RPBE run on isolated Y adatom on W(100) (remark: the same calculation in r2SCAN+rVV10 missed its lab check on barriers) finished: hopping diffusion barrier in the easiest direction = 0.705 eV, hopping diffusion barrier in the second easiest direction = 1.010 eV
RPBE run on isolated Na adatom on Cu(110) (remark: the same calculation in r2SCAN+rVV10 missed its lab check on barriers) finished: hopping diffusion barrier in the easiest direction = 0.053 eV, hopping diffusion barrier in the second easiest direction = 0.392 eV, barrier for exchange with a surface atom = 0.574 eV
r2SCAN+rVV10 run on isolated Cr adatom on Ti(0001) (remark: this method missed its lab check on barriers) finished: hopping diffusion barrier in the easiest direction = 0.009 eV
PBEsol run on single Al adatom on 4H-SiC(0001), with one H on each top Si atom (remark: the same calculation in r2SCAN+rVV10 missed its lab check on barriers) finished: hopping diffusion barrier in the easiest direction = 0.067 eV
PBEsol run on single adatom of Co on Al(111) with one quarter of its top-layer sites taken by In (remark: not checked against measurements; the adatom is metastable, as it's lower once it enters or rearranges the surface; functionals disagree on its spin; the added element's arrangement is assumed) finished: hopping diffusion barrier in the easiest direction = 0.751 eV, barrier for exchange with a surface atom = 0.357 eV
r2SCAN+rVV10 run on single Cl atom adsorbed on clean TaC(100) (remark: this method missed its lab check on barriers) finished: hopping diffusion barrier in the easiest direction = 0.528 eV
PBEsol run on a single Co adatom on Au(111) under 3% of biaxial tension (remark: not checked against measurements) finished: hopping diffusion barrier in the easiest direction = 0.110 eV, barrier for exchange with a surface atom = 0.326 eV
r2SCAN+rVV10 run on a single Sn adatom on Ta(110) (remark: this method missed its lab check on barriers) finished: hopping diffusion barrier in the easiest direction = 0.272 eV
RPBE run on single Ge atom adsorbed on the distorted bare (100) surface of cubic TaN (remark: the same calculation in r2SCAN+rVV10 missed its lab check on barriers; a soft, vacancy-free slab, unlike the real crystal) finished: hopping diffusion barrier in the easiest direction = 0.843 eV
RPBE run on lone ruthenium atom on iridium (111) carrying 25% of a monolayer of carbon (remark: not checked against measurements; the added element's arrangement is assumed) finished: hopping diffusion barrier in the easiest direction = 1.426 eV
RPBE run on Cu monomer on a monolayer of Co strained pseudomorphically to Rh(111) (remark: not checked against measurements; the added element's arrangement is assumed) finished: hopping diffusion barrier in the easiest direction = 0.073 eV, barrier for exchange with a surface atom = 0.756 eV
RPBE run on a single Zn adatom on Ag(111) (remark: the same calculation in r2SCAN+rVV10 missed its lab check on barriers) finished: hopping diffusion barrier in the easiest direction = 0.038 eV